DFT results

diamond cubic Si (space group Fd-3m), Se on Si's site next to a vacancy of Si, charge -1, spin 1/2, about Cs symmetry, nucleus: Si with 4 Si at 2.36 Å, 4.08 Å from the atom with the most spin, mean of 2 alike; PBEsol on HSE06 geometries (remark: not a gapped ground state in this method; sensitive to the k-mesh; the isotropic part lacks core polarization); isotropic HFCC of ²⁹Si -13.2 MHz; ²⁹Si anisotropic hyperfine parameter b (with A∥ = a + 2b) -1.38 MHz